With PBEsol, we obtain for Pd1 Ru4 Si5 [P4/mmm, #123] a formation energy of -0.63 eV/atom.

With HSE06+D3(BJ), we obtain for ScSb3STe5 [Pm] a formation energy of -0.52 eV/atom.

With r2SCAN, we obtain for Bi1 Br6 Li2 Rb1 [R-3, #148] a formation energy of -1.55 eV/atom.

With HSE06, we obtain for NaGaSnS4 [I-4] (remark: doubtful: it includes the strain energy of another functional's geometry) a formation energy of -0.80 eV/atom.